dehydrated natrolite (Na₂Al₂Si₃O₁₀) in C2 by r2SCAN → shear modulus of elasticity 32.3 GPa, E-modulus 77.9 GPa, Poisson ratio (ν) 0.21, density 2.69 g/cc, bulk modulus 43.4 GPa, universal elastic anisotropy (AU) 0.57
Ti₂Sn(PO₄)₃ in R3̄c by r2SCAN+U → shear modulus of elasticity 59.3 GPa, E-modulus 155 GPa, Poisson ratio (ν) 0.31, density 3.46 g/cc, bulk modulus 134 GPa, universal elastic anisotropy (AU) 0.05